First-principles data

Li₂Y₂MoO₅ in C2/c by r²SCAN+U => density 4.69 g/cm³, energy above competing phases 191 meV/atom